O migration toward the Si-terminated (10-12) face of NbSi2 from below, O overlayer of areal density 9.8 nm⁻² (10 atoms per cell), most weakly held atom rising from its optimal site 2.15 to 4.3 Å beneath the surface to its optimal site no more than 2.15 Å beneath it, remainder left adsorbed | RPBE on rescaled rev-vdW-DF2 geometries (remark: not checked against measurements; the layer reconstructs the surface, and other reconstructions may be lower; not the effective barrier, as the route passes a lower minimum that would trap the atom) | ETS − EIS without zero-point energy 0.76 eV
upward diffusion of subsurface nitrogen at the Ni/Si-terminated (010) facet of NiSi, axes b < a < c, 1.7 N atoms/nm², from its most stable site 2.15 to 4.3 Å deep to that up to 2.15 Å deep | r2SCAN+rVV10 on rescaled rev-vdW-DF2 geometries (remark: not checked against measurements; run without spin, though it may be magnetic; the saddle leads to a state with a displaced host atom; not the effective barrier, as the route passes a lower minimum that would trap the atom) | ETS − EIS without zero-point energy 0.53 eV
inward diffusion of F at the Si-terminated (10-11) facet of the hexagonal phase of MoSi2, 1.4 F/nm², most stable site at depth ≤ 2.15 Å → most stable site at 2.15–4.3 Å depth | BEEF-vdW on rescaled rev-vdW-DF2 geometries (remark: not checked against measurements; the saddle leads to a state with a displaced host atom; not the effective barrier, as the route passes a lower minimum that would trap the atom) | ETS − EIS without zero-point energy 0.71 eV
F outdiffusion at θ-CuAl2(001) (Al termination), F overlayer of areal density 5.5 nm⁻² (4 atoms per cell), most weakly held atom rising from its optimal site 2.15 to 5 Å beneath the surface to its optimal site no more than 2.15 Å beneath it, remainder left adsorbed | BEEF-vdW on rescaled rev-vdW-DF2 geometries (remark: not checked against measurements; not the effective barrier, as the route passes a lower minimum that would trap the atom) | ETS − EIS without zero-point energy 1.25 eV
diffusion of subsurface F toward the stepped Rh(211) surface, F areal density 1.4 nm⁻², from the energetically preferred site 2.15–4.3 Å below the surface to that in the top 2.15 Å | RPBE on rescaled rev-vdW-DF2 geometries (remark: not checked against measurements; metastable, as a structure with a displaced host atom lies lower; the saddle leads to a state with a displaced host atom; not the effective barrier, as the route passes a lower minimum that would trap the atom) | ETS − EIS without zero-point energy 0.12 eV
Cl diffusion into the Co/Si-terminated CoSi2(110) surface, 1.2 Cl/nm², most stable site at depth ≤ 2.15 Å → most stable site at 2.15–4.3 Å depth | r2SCAN+rVV10 on rescaled rev-vdW-DF2 geometries (remark: not checked against measurements; metastable, as a structure with a displaced host atom lies over 1 eV lower; a lower route may have been missed; the saddle leads to a state with a displaced host atom; not the effective barrier, as the route passes a lower minimum that would trap the atom) | ETS − EIS without zero-point energy -0.01 eV
C migration toward the Si-terminated (110) face of Mo3Si from below, C areal density 1.5 nm⁻², from the energetically preferred site 2.15–4.3 Å below the surface to that in the top 2.15 Å | r2SCAN+rVV10 on rescaled rev-vdW-DF2 geometries (remark: not checked against measurements; not the effective barrier, as the route passes a lower minimum that would trap the atom) | ETS − EIS without zero-point energy 0.36 eV
hydrogen in-diffusion at Ir(111), adsorbed hydrogen at 10.3 atoms per nm² (6 per cell), only the most loosely bound atom below the surface, moving from its most favorable site at most 2.15 Å deep to the most favorable one between 2.15 and 4.3 Å deep | BEEF-vdW on rescaled rev-vdW-DF2 geometries (remark: not checked against measurements; metastable, as a structure with another adatom moved lies lower; not the effective barrier, as the route passes a lower minimum that would trap the atom) | ETS − EIS without zero-point energy 0.27 eV
S diffusion into the Al/Sc-terminated Al3Sc(111) surface, 1.1 S/nm², most stable site at depth ≤ 2.15 Å → most stable site at 2.15–4.3 Å depth | rev-vdW-DF2 (remark: not checked against measurements; metastable, as a structure with a displaced host atom lies over 1 eV lower; the saddle leads to a state with a displaced host atom; not the effective barrier, as the route passes a lower minimum that would trap the atom) | ETS − EIS without zero-point energy 1.24 eV
outward F diffusion at W(110), F overlayer of areal density 10.5 nm⁻² (6 atoms per cell), most weakly held atom rising from its optimal site 2.15 to 4.3 Å beneath the surface to its optimal site no more than 2.15 Å beneath it, remainder left adsorbed | BEEF-vdW on rescaled rev-vdW-DF2 geometries (remark: not checked against measurements; the saddle leads to a state with another adatom moved; not the effective barrier, as the route passes a lower minimum that would trap the atom) | ETS − EIS without zero-point energy 0.70 eV
outward O diffusion at the Si/Ti-terminated (131) facet of C54-TiSi2, axes a < b < c, the most weakly bound atom of an adsorbed layer of 9.5 O atoms/nm² (7 per cell), with the others left on the surface, from its most stable site 2.15 to 4.3 Å deep to that up to 2.15 Å deep | RPBE on rescaled rev-vdW-DF2 geometries (remark: not checked against measurements; a lower route may have been missed; not the effective barrier, as the route passes a lower minimum that would trap the atom) | ETS − EIS without zero-point energy 0.41 eV
O diffusion into the Al/Ni-terminated NiAl(110) surface, adsorbed oxygen at 5.7 atoms per nm² (4 per cell), only the most loosely bound atom below the surface, moving from its most favorable site at most 2.15 Å deep to the most favorable one between 2.15 and 4.3 Å deep | r2SCAN+rVV10 on rescaled rev-vdW-DF2 geometries (remark: not checked against measurements; not the effective barrier, as the route passes a lower minimum that would trap the atom) | ETS − EIS without zero-point energy 1.21 eV
outward O diffusion at Pd(111), O areal density 1.7 nm⁻², from the energetically preferred site 2.15–4.3 Å below the surface to that in the top 2.15 Å | BEEF-vdW on rescaled rev-vdW-DF2 geometries (remark: not checked against measurements; not the effective barrier, as the route passes a lower minimum that would trap the atom) | ETS − EIS without zero-point energy 0.86 eV
F migration toward the Al-terminated (100) face of RuAl from below, F overlayer of areal density 5.6 nm⁻² (4 atoms per cell), most weakly held atom rising from its optimal site 2.15 to 4.3 Å beneath the surface to its optimal site no more than 2.15 Å beneath it, remainder left adsorbed | RPBE on rescaled rev-vdW-DF2 geometries (remark: not checked against measurements; the shallow and deep sites lie at nearly one depth; the saddle leads to a state with another adatom moved; not the effective barrier, as the route passes a lower minimum that would trap the atom) | ETS − EIS without zero-point energy 0.17 eV
F diffusion into the Si/Ti-terminated TiSi(210) surface, axes b < c < a, the most weakly bound atom of an adsorbed layer of 10.3 F atoms/nm² (10 per cell), with the others left on the surface, from its most stable site up to 2.15 Å deep to that 2.15 to 4.3 Å deep | RPBE on rescaled rev-vdW-DF2 geometries (remark: not checked against measurements; metastable, as a structure with a displaced host atom lies over 1 eV lower; not the effective barrier, as the route passes a lower minimum that would trap the atom) | ETS − EIS without zero-point energy 0.69 eV